Computed values

cadmium(II) iodide (CdI2), 2D slab, biaxially strained in plane by +0.75%; PBEsol (remark: without LO-TO splitting); highest optical phonon frequency at Γ: 144 cm-1
Ba3ZrTi2O9 [P4mm], at 20 GPa; PET-OMat-S (machine-learned potential); volume per atom: 12.5 Å³ per atom